Simulation summary

| Compound | Space group | System | Theory | Remark | Result |
|---|---|---|---|---|---|
| Li2TaNbO6 | R3 | - | PBE | - | harmonic average of the effective mass of holes over crystal directions 2.125 m_e |
| CsCuCl2 | Cmcm, No. 63 | - | LDA | doubtful | harmonic average of the effective mass of holes over crystal directions 2.192 m_e |
| ordered GeS0.5Se1.5 | C2, No. 5 | - | PBE | doubtful | harmonic average of the effective mass of holes over crystal directions 0.539 m_e |
| InGaPAs | I212121, No. 24 | [010] axis strained uniaxially by -0.5% | PBEsol | - | harmonic average of the effective mass of holes over crystal directions 0.075 m_e; total energy per atom referenced to zero strain 0.136 meV/atom; tension-positive uniaxial stress -0.325 GPa |